DFT results

- CaCoPtO6 (P312): HSE06 (remark: doubtful: the run may have ended in a false, metastable or unconverged electronic or spin state; without LO-TO splitting) top optical phonon 809 cm-1
- hexagonal Nb$_4$GeSiN$_2$ (P-6m2): WC density of states within about 0.2 eV of the Fermi level 0.479 states/eV per atom
- tetragonal CuAgCoBr$_4$ (I-4): PBE0 volume 29 Å³/atom
- tetragonal CaRhSn$_3$ (I4mm): HSE06 density of states within about 0.2 eV of the Fermi level 0.306 states/eV per atom